Simulation summary

Q: What does DFT-r2SCAN give for orthorhombic NbFe3B2 in Cmmm, #65?
A: The EFG tensor eigenvalue Vzz for Nb is 5.95 ×10²¹ V/m², the EFG asymmetry (Nb) is 0.68, the magnitude of the Nb quadrupole coupling constant is 46.0 MHz, the highest pure quadrupole resonance frequency of niobium is 7.38 MHz, the EFG tensor eigenvalue Vzz for B is -0.61 ×10²¹ V/m² and the EFG asymmetry (B) is 0.04.

Task: estimate the DFT-r2SCAN result for ScZrNiCu in Amm2.
Answer: EFG tensor eigenvalue Vzz for Cu 6.06 ×10²¹ V/m², EFG asymmetry (Cu) 0.28, magnitude of the Cu quadrupole coupling constant 32.2 MHz and highest pure quadrupole resonance frequency of copper 16.3 MHz